First-principles data

Calculations on the loss of one H atom from adsorbed CH2OH to the Rh(100) surface, leaving CHOH* and H* with harmonic transition-state theory on RPBE//rev-vdW-DF2 yield a lg(k_fwd/s⁻¹) at 200 °C of 11.9, a lg(k_fwd/s⁻¹) at 300 °C of 12.1, a lg(k_fwd/s⁻¹) at 400 °C of 12.3 and a log10 of the reverse rate coefficient in s⁻¹ per surface site at 300 °C, for unit coverages of the reacting species of 7.6.
Calculations on the elementary step Si(CH3)2(N(C(CH3)(NCH3))(CH3))* → Si(CH3)(N(C(CH3)(NCH3))(CH3))* + CH3* on a Co(0001) slab with harmonic transition-state theory on r2SCAN+rVV10//rev-vdW-DF2 (remark: the same calculation in rev-vdW-DF2 missed its lab check on barriers) yield a lg(k_fwd/s⁻¹) at 200 °C of 5.4, a lg(k_fwd/s⁻¹) at 300 °C of 6.6, a lg(k_fwd/s⁻¹) at 400 °C of 7.5 and a log10 of the reverse rate coefficient in s⁻¹ per surface site at 300 °C, for unit coverages of the reacting species of 6.5.